ScAgAu2Ga2 [P-3m1] by r2SCAN => elastic constant (C11) 192 GPa, elastic constant (C12) 110 GPa, elastic constant (C13) 71.3 GPa, elastic constant (C33) 112 GPa, elastic constant (C44) 23.2 GPa, elastic constant (C14) 5.8 GPa
tetragonal bismuthyl chloride [P4/nmm, #129] by r2SCAN+rVV10 => elastic constant (C11) 144 GPa, elastic constant (C12) 74.6 GPa, elastic constant (C13) 37.3 GPa, elastic constant (C33) 54.6 GPa, elastic constant (C44) 28.3 GPa, elastic constant (C66) 66.5 GPa
ZnGa2Se4 [P-42m] by r2SCAN => elastic constant (C11) 75.6 GPa, elastic constant (C12) 44.4 GPa, elastic constant (C13) 33.8 GPa, elastic constant (C33) 71.5 GPa, elastic constant (C44) 37.7 GPa, elastic constant (C66) 48.0 GPa
TiP₄ [C2/c, #15] by r2SCAN => elastic constant (C11) 221 GPa, elastic constant (C12) 81.2 GPa, elastic constant (C13) 30.7 GPa, elastic constant (C22) 181 GPa, elastic constant (C23) 23.9 GPa, elastic constant (C33) 199 GPa
C4H10ClNO [P-1] by r2SCAN+rVV10 => elastic constant (C44) 6.3 GPa, elastic constant (C55) 10.5 GPa, elastic constant (C66) 6.7 GPa, elastic constant (C14) -2.4 GPa, elastic constant (C15) -5.2 GPa, elastic constant (C16) 0.8 GPa
Ta₄VB₆ [Cmmm, #65] by r2SCAN => elastic constant (C11) 609 GPa, elastic constant (C12) 132 GPa, elastic constant (C13) 172 GPa, elastic constant (C22) 604 GPa, elastic constant (C23) 171 GPa, elastic constant (C33) 513 GPa
SrCuO2(O2) [P-1] by r2SCAN => elastic constant (C24) -7.2 GPa, elastic constant (C25) 0.3 GPa, elastic constant (C26) 13.5 GPa, elastic constant (C34) -13.6 GPa, elastic constant (C35) 7.7 GPa, elastic constant (C36) -14.8 GPa
La2Y3In [Cmmm] by r2SCAN => elastic constant (C11) 73.2 GPa, elastic constant (C12) 14.9 GPa, elastic constant (C13) 30.4 GPa, elastic constant (C22) 54.5 GPa, elastic constant (C23) 27.2 GPa, elastic constant (C33) 58.6 GPa